{"compound": "Y2CoCu", "space_group": "Amm2", "method": "r²SCAN", "resistivity × MFP, worst axis [×10⁻¹⁶ Ω m²]": 26.5, "spin polarisation of the current [%]": 32}
{"compound": "Ni₈Al₂Sb", "space_group": "No. 12", "method": "r²SCAN", "absolute value of eQV_zz/h at the antimony nucleus [MHz]": 83.1, "highest-frequency Sb NQR line [MHz]": 24.5}
{"compound": "C₁₄H₁₄F₃NO₃", "space_group": "No. 2", "method": "r²SCAN+rVV10", "effective mass of electrons [m_0]": 8.00}
{"compound": "TaNb₁₂Sb₃", "space_group": "No. 47", "method": "r²SCAN", "B0 [GPa]": 179}
{"compound": "YB₃O₆ (yttrium metaborate)", "space_group": "No. 29", "method": "r²SCAN", "Eg (r2SCAN, no SOC) [eV]": 5.97}
{"compound": "NaBeSb", "space_group": "No. 194", "method": "r²SCAN", "mean atoms-in-molecules (AIM) charge on Na [e]": 0.84, "mean atoms-in-molecules (AIM) charge on Be [e]": 1.45, "mean atoms-in-molecules (AIM) charge on Sb [e]": -2.29}
{"compound": "Sr₂InGa", "space_group": "No. 123", "method": "r²SCAN", "B0 [GPa]": 28}
{"compound": "BaRhIrGa₂", "space_group": "No. 129", "method": "r²SCAN", "interband imaginary permittivity ε″ at 3 eV": 11, "interband imaginary permittivity ε″ at 5 eV": 5.3}
{"compound": "Fe4(P4O13)(PO4)(P2O7)", "space_group": "P-1", "method": "r²SCAN+U", "E_hull [meV/atom]": 29, "mass per unit volume [g/cm3]": 3.09}
{"compound": "BaRh₂InGa", "space_group": "No. 129", "method": "r²SCAN", "optical reflectivity R at 450 nm [%]": 55, "optical reflectivity R at 550 nm [%]": 54, "optical reflectivity R at 633 nm [%]": 58, "optical reflectivity R at 650 nm [%]": 59}
{"compound": "CrSbSe4", "space_group": "C2/m", "method": "r²SCAN+rVV10", "density of states at the Fermi level with spin-orbit coupling [per eV per atom]": 0.19}
{"compound": "hcp xenon", "method": "r²SCAN shifted to the HSE06 gap + spin-orbit coupling", "long-wavelength limit of the optical refractive index n∞": 1.56, "high-frequency dielectric constant": 2.42, "RI at 589 nm": 1.57, "birefringence in the long-wavelength limit": 0.000, "optical birefringence at 589 nm": 0.000, "reciprocal dispersive power": 48, "measured": "Xe (solid, Fm-3m): refractive index = 1.49 (at 488 nm, 60 K), electronic permittivity = 2"}
{"compound": "CsLuMo2O8", "space_group": "P-3m1", "method": "r²SCAN shifted to the HSE06 gap", "RI at 589 nm (polarization ⊥ c)": 1.81, "refractive index nc at 589 nm": 1.84}
{"compound": "CaCu4Zn", "space_group": "F-43m", "method": "r²SCAN", "partial DOS of Ca 3d states at EF per eV and Ca atom": 0.84, "partial DOS of Cu 3d states at EF per eV and Cu atom": 0.16, "partial DOS of Zn 3d states at EF per eV and Zn atom": 0.003}
{"compound": "Am₅Tc₂O₁₂", "space_group": "No. 12", "method": "r²SCAN", "shortest Tc–O distance [Å]": 1.97, "shortest Am–O distance [Å]": 2.31}
{"compound": "C9H14O3", "space_group": "P-1", "method": "HSE", "computed direct band gap [eV]": 4.55, "computed fundamental gap including spin–orbit effects [eV]": 4.50}